First-principles data

Within r²SCAN, RuTh (space group No. 63) is found to have a bulk modulus of 120 GPa.
Bi3Ni2 (space group No. 167) was studied in r²SCAN, where its bulk modulus equals 83 GPa.
Within r²SCAN, BiGa2Ba5 (space group No. 140) is found to have a bulk modulus of 22 GPa.
Cu2Mg2Ba3P4 (space group No. 164) was studied in r²SCAN, where its bulk modulus equals 59 GPa.
Within r²SCAN, Pd2BaAsP (space group No. 139) is found to have a bulk modulus of 73 GPa.
Al2BaAs2O7 (space group No. 155) was studied in r²SCAN, where its bulk modulus equals 69 GPa.
Within r2SCAN+rVV10, half-Heusler lanthanum platinum bismuthide is found to have a bulk modulus of 89 GPa.
Within r²SCAN, Cu2MgSc3 (space group No. 123) is found to have a bulk modulus of 71 GPa.